Computed values

argutite (GeO$_{2}$), chromium substitutional on germanium ($\mathrm{Cr_{Ge}}$), charge -1, spin 3/2, about D2h symmetry, nucleus: Ge with 6 O at 1.84 to 1.92 Å, 2.86 Å from the atom with the most spin, mean of 2 alike by HSE06 hybrid DFT → e²qQ/h of ⁷³Ge -24.5 MHz, η$_{EFG}$ 0.47, atomic spin population (Voronoi partitioning) 0.006 electrons, l = 0 projected spin population in the atom's PAW sphere 0.006 electrons, p-projected spin magnetization within the atom's PAW sphere 0.002 electrons